Calculated properties

Calculations on Mg2Pb3S3Se2 in R-3m (+2% biaxial strain in the (10-10) plane, other dimensions held) with HSE06 hybrid DFT yield a calculated direct gap Eg,dir of 1.478 eV, an E(ε) − E(0) of 8.097 meV/atom and a mean in-plane stress (negative in compression) of 2.581 GPa. With DFT (PBEsol), we obtain for Rb2LaScS4 in P2/m a lowest q = 0 optical phonon frequency ν_opt (minus sign if imaginary) of 59.77 cm⁻¹, a relative permittivity εr (electronic contribution, averaged over directions) of 5.347 and a mean long-wavelength refractive index of 2.312. Experimentally, TiO2 (anatase, I41/amd) has a smallest direct gap of 3.5 eV. With MVS, we obtain for TiO2-II a calculated direct gap Eg,dir of 3.155 eV. With r2SCAN meta-GGA, we obtain for In3AlAs4 in P3m1 a crystal density of 5.157 g/cm³, a mean nearest-neighbour distance of 2.570 Å, a lattice constant a of 4.231 Å, a c lattice constant of 13.94 Å and a ⟨d⟩ from the As site to its 4 NNs of 2.600 Å.